Within r²SCAN+D3(BJ), SnTiS₄ (space group P3m1, trigonal) (in the unit cell of SnGeS₄) is found to have a calculated E_gap of 0.69 eV. tellurium diiodide (space group P4₂/mnm, tetragonal) (at p = 1 GPa) was studied in HSE06@PBE, where its calculated E_gap equals 0.73 eV. Within SCAN, Ba2SrTi3O9 (space group Cmmm) (at 5 GPa) is found to have a calculated E_gap of 2.22 eV. Within r2SCAN, Ba₂InPO₆ (space group P4/mmm, tetragonal) is found to have a calculated E_gap of 0.71 eV.